r2SCAN+rVV10 run on lanthanum gallium telluride La4GaTe3 (space group P2/c) finished: field gradient Vzz (Ga) = 0.45 ×10²¹ V/m², field gradient's asymmetry (Ga) = 0.53, quadrupole coupling size (Ga) = 1.88 MHz, highest NQR line (Ga) = 0.982 MHz
r2SCAN run on Ca-Ir-Ga compound Ca2Ir2Ga3 (space group C2/m) finished: states at Fermi level with spin-orbit coupling = 0.41 per eV per atom
r2SCAN run on CsSmP4O12 (space group P2_1/c) finished: distance to the next valence band = 0.00 eV
r2SCAN run on Mg5GaSn (space group P4/mmm) finished: permittivity at 633 nm (ε1) = 3.1, permittivity at 633 nm (ε2) = 50